r²SCAN+rVV10 run on Pt5Se9Te (space group P1, no. 1), Nb(Pt) center (site 5 of 5), 1/10 substitution finished: substitution energy = -0.44 eV
HSE06 run on Ti3TaC (space group C2/m), B substituting for C, 1 in 6 finished: substitution energy = 1.27 eV
PBEsol run on SrMg6Ge2 (space group P4/mmm), Ga substituting for Ge, 1 in 8 finished: substitution energy = 0.23 eV
PBEsol run on In2Ga2S3Te (space group Pm, no. 6), Pb(In) center (6-fold site), 1/8 substitution (remark: doubtful: it relaxed to a cell whose proportions differ from the given one's by over 8%) finished: substitution energy = 0.84 eV
r2SCAN run on alpha-SrSiO3, K(Sr) center (site 2 of 2), 1/6 substitution finished: substitution energy = 5.72 eV
r2SCAN run on GaSBr (space group Pmn21), Al substituting for Ga, 1 in 8 (remark: doubtful: it includes the strain energy of another functional's geometry) finished: substitution energy = -1.15 eV
LDA run on Ba3Fe2AlO9 (space group P-3m1, no. 164), Sr(Ba) center (site 2 of 2), 1/9 substitution (remark: doubtful: it includes the strain energy of another functional's geometry) finished: substitution energy = 0.04 eV
BEEF-vdW run on Fe2Si (space group P-3m1), Ge substituting for Si, 1 in 12 (remark: doubtful: it includes the strain energy of another functional's geometry) finished: substitution energy = 1.09 eV
PBEsol run on weissbergite (TlSbS2) (space group P-1), As substituting for S (site 4 of 4), 1 in 16 finished: substitution energy = 1.58 eV
PBEsol run on HfZrC (space group P3m1, no. 156), O(C) center, 1/9 substitution finished: substitution energy = -3.44 eV
PBEsol run on BaBr2F8 (space group I-4, no. 82), Cl(F) center (site 2 of 4), 1/32 substitution finished: substitution energy = 1.81 eV
PBEsol run on Ca2Ag4Zn3Al (space group C222, no. 21), Cd(Zn) center (8-fold site), 1/9 substitution finished: substitution energy = 0.08 eV
PET-MAD-S 1.6 (machine-learned potential) run on MgZr3N (space group Cmcm, no. 63), Mo(Zr) center (15-fold site), 1/18 substitution finished: substitution energy = 1.48 eV
PBEsol run on WB (space group C2/c), Br substituting for B, 1 in 14 finished: substitution energy = 8.66 eV
r2SCAN run on NiAuSn6 (space group C2/m), Pb substituting for Sn (site 3 of 4), 1 in 24 finished: substitution energy = 0.12 eV
HSE06 run on Cu2GeS3 (space group Imm2), Cl substituting for S (next to 3 Cu and 1 Ge), 1 in 15 finished: substitution energy = 0.52 eV
PBEsol run on CrCuAl2 (space group P4/mmm), Ni substituting for Cr, 1 in 8 finished: substitution energy = -0.81 eV
r2SCAN run on Sc5GeTe5 (space group P-1, no. 2), Br(Te) center (site 3 of 3), 1/15 substitution finished: substitution energy = -0.16 eV
r2SCAN run on SnGe2Te3 (space group Cm, no. 8), Li(Ge) center (site 4 of 4), 1/12 substitution finished: substitution energy = -1.69 eV
OFR2 run on Ge5Si (space group P31m), Al substituting for Si, 1 in 6 (remark: doubtful: it includes the strain energy of another functional's geometry) finished: substitution energy = 0.05 eV
HSE06 run on AlTiNbO6 (space group Cc, no. 9), Cd(Al) center, 1/4 substitution finished: substitution energy = 6.10 eV
PBEsol run on LaCr2Si2C (space group P4/mmm), Sb substituting for Cr, 1 in 8 finished: substitution energy = 4.18 eV
r2SCAN run on vacancy-ordered double perovskite Rb2HfCl6, Te(Hf) center, 1/4 substitution finished: substitution energy = 7.30 eV
r²SCAN+D3(BJ) run on Cu2ZnSiS2Te2 (space group C2, no. 5), Se(S) center, 1/8 substitution finished: substitution energy = 0.45 eV
rev-vdW-DF2 run on ScRhAu2 (space group I-4m2), Cu substituting for Au (site 2 of 2), 1 in 16 (remark: doubtful: it includes the strain energy of another functional's geometry) finished: substitution energy = 0.55 eV
r²SCAN+D3(BJ)-ATM run on BaGaAl (space group P4/nmm), Hg substituting for Ga, 1 in 8 finished: substitution energy = 0.29 eV
r2SCAN run on CaY2ZrP4 (space group P2/m, no. 10), Sc(Zr) center, 1/4 substitution finished: substitution energy = 0.24 eV
r²SCAN+D4 run on In5Ga3Se8 (space group P3m1), Zn substituting for In (site 5 of 5), 1 in 15 (remark: doubtful: it includes the strain energy of another functional's geometry) finished: substitution energy = 0.81 eV
r²SCAN+SOC run on CaCuO2 (space group P4/mmm), Nb substituting for Cu, 1 in 8 finished: substitution energy = -3.18 eV
r²SCAN+SOC run on A15 Ta3Au (space group Pm-3n), Ag substituting for Au, 1 in 8 (remark: doubtful: it includes the strain energy of another functional's geometry) finished: substitution energy = 1.41 eV
PBEsol run on SrGd2O4 (space group Fd-3m, no. 227), Pb(Sr) center, 1/4 substitution finished: substitution energy = 3.84 eV
MACE-MPA-0 (machine-learned potential) run on Mg3Au12In (space group P4/mmm, no. 123), Li(Au) center (site 4 of 5), 1/24 substitution finished: substitution energy = -0.65 eV